The S_C–Si_C pair in diamond (carbon) (charge -1, spin 1/2, about Cs symmetry, nucleus: C with 4 C at 1.53 to 1.59 Å, 4.55 Å from the atom with the most spin) was studied in r2SCAN on HSE06 geometries (remark: in a test radical the isotropic part was over 25% off the all-electron value), where its carbon-13 contact hyperfine coupling equals 58.2 MHz and its dipolar part of the ¹³C hyperfine interaction, (A∥ − A_iso)/2 equals -0.33 MHz.

Within r2SCAN on HSE06 geometries, Au on Si's site in 4H-SiC in P63mc (4H polytype, charge 0, spin 3/2, on the hexagonal site of Si, about C3v symmetry, nucleus: C with 4 Si at 1.87 to 1.89 Å, 4.77 Å from the atom with the most spin, mean of 6 alike) (remark: in a test radical the isotropic part was over 25% off the all-electron value) is found to have a carbon-13 contact hyperfine coupling of 5.81 MHz and a dipolar part of the ¹³C hyperfine interaction, (A∥ − A_iso)/2 of 1.64 MHz.